Computed values

Within PBEsol, monolayer Al2O3 in the α-In2Se3 structure (relaxed from a polar seed structure with metal-anion tetrahedra below and octahedra above) (remark: not checked against measurements; another form is lower than the polar one) is found to have an a-axis lattice constant of 2.927 Å, a thickness between the outermost atomic planes of 4.26 Å, a height of the central anion layer above the metals' mean position of 0.211 Å, a 2D polarization Pz (+z upward, normal to the layers) of -34.14 pC/m and an electric potential of the vacuum above relative to the vacuum below of -3.856 V.